[PBE] NbSiC2 [R3m]: mass per unit volume = 4.858 g/cc, mean NN distance = 1.966 Å, lattice parameter along the a axis = 3.206 Å, mean bond length between the Nb site and its 4 nearest neighbours = 2.088 Å
[PBEsol] YSc2In2N5 [No. 160], R3m-type order, 12% pairs of dissimilar atoms: mass per unit volume = 6.432 g/cc, mean NN distance = 2.291 Å, lattice parameter along the a axis = 3.287 Å, lattice constant c = 79.19 Å
[rVV10] WTa3Se4Te4 [No. 156]: mass per unit volume = 8.542 g/cc, mean NN distance = 2.706 Å, lattice parameter along the a axis = 3.572 Å, lattice constant c = 27.32 Å, mean bond length between the Ta site and its 6 nearest neighbours = 2.755 Å
[PBEsol] Ni2AuAg [P2/m]: mass per unit volume = 12.74 g/cc, mean NN distance = 2.649 Å, lattice parameter along the a axis = 4.554 Å, unit-cell edge length b = 2.725 Å, lattice constant c = 4.731 Å, interaxial angle β in the conventional cell = 110.4 °
[rVV10] GaAlAsSb [No. 156]: mass per unit volume = 4.423 g/cc, mean NN distance = 2.565 Å, lattice parameter along the a axis = 4.256 Å, lattice constant c = 7.022 Å, mean bond length between the As site and its 4 nearest neighbours = 2.567 Å
[r2SCAN] ZnSb [No. 191]: mass per unit volume = 6.616 g/cc, mean NN distance = 2.779 Å, lattice parameter along the a axis = 3.124 Å, lattice constant c = 5.559 Å, mean bond length between the Zn site and its 8 nearest neighbours = 3.037 Å [observed: ZnSb (Pbca): density = 6.38 g/cm³]
[PBEsol] cubic KNbO3: mass per unit volume = 4.743 g/cc, mean NN distance = 2.155 Å, lattice parameter along the a axis = 3.980 Å [observed: density = 4.634 g/cm³ (cubic perovskite, calculated from crystal structure), a = 4.021 Å (cubic perovskite)]
[LDA] WCrO6 [P4mm]: mass per unit volume = 5.417 g/cc, mean NN distance = 1.722 Å, lattice parameter along the a axis = 5.094 Å, lattice constant c = 3.920 Å, mean bond length between the Cr site and its 5 nearest neighbours = 1.731 Å
[PBEsol] spinel Ni2GeO4, +1.6% isotropic strain within the (001) plane: mass per unit volume = 6.030 g/cc, mean NN distance = 1.868 Å, smallest first-neighbour distance of germanium = 1.805 Å, distance from germanium to the furthest atom in its first coordination sphere = 1.805 Å, relative change in the (001) interplanar spacing = -1.669 %
[PBE] Li4Tl2CSe [No. 166]: mass per unit volume = 5.712 g/cc, mean NN distance = 2.584 Å, lattice parameter along the a axis = 3.989 Å, lattice constant c = 33.38 Å, mean radius of the first coordination shell around the lithium site = 3.025 Å
[PBEsol] PdPt2 [No. 164]: mass per unit volume = 18.55 g/cc, mean NN distance = 2.748 Å, lattice parameter along the a axis = 2.753 Å, lattice constant c = 6.773 Å, mean bond length between the Pt site and its 12 nearest neighbours = 2.760 Å
[PBEsol] CsCl-type TiNi, under 7.5 GPa: mass per unit volume = 7.042 g/cc, mean NN distance = 2.537 Å, shortest interatomic distance involving Ni = 2.537 Å [observed: TiNi (β, Pm-3m) at ambient pressure: density = 6.5 g/cm³]
[r2SCAN] Sr2NbPbO6 [No. 123]: mass per unit volume = 6.287 g/cc, mean NN distance = 2.197 Å, lattice parameter along the a axis = 6.016 Å, lattice constant c = 4.170 Å, mean bond length between the Pb site and its 6 nearest neighbours = 2.232 Å
[PBE] CuCdZn2O4 [No. 156]: mass per unit volume = 5.786 g/cc, mean NN distance = 2.023 Å, lattice parameter along the a axis = 3.344 Å, lattice constant c = 10.99 Å, mean bond length between the Cu site and its 4 nearest neighbours = 2.004 Å
[PBEsol] perovskite CsCdF3, [110] axis strained uniaxially by -2%: mass per unit volume = 5.654 g/cc, mean NN distance = 2.403 Å, smallest first-neighbour distance of cesium = 3.098 Å, distance from cesium to the furthest atom in its first coordination sphere = 3.194 Å, mean transverse normal strain = 0.686 % [observed: unstrained CsCdF3 (perovskite (cubic), Pm-3m): density = 5.639 g/cm³ (298 K, X-ray)]
[PBEsol] spinel ZnIn2O4 [Fd-3m]: mass per unit volume = 6.725 g/cc, mean NN distance = 2.065 Å, lattice parameter along the a axis = 8.918 Å, mean bond length between the O site and its 4 nearest neighbours = 2.139 Å